Simulation summary

With DFT-r2SCAN, we obtain for B on C's site near the interface of SiO2 on the polar faces of 4H-SiC (1.3 Å into the 4H-SiC from interface 1, the Si face, (0001), of 4H-SiC against SiO2, at a site bonded to 4 Si) (remark: one site in one model; one charge is only metastable; includes a wider rearrangement of the stack; the same calculation in HSE06 missed its lab check) a transition level above valence band of 4H-SiC (+1/0) of -1.42 eV.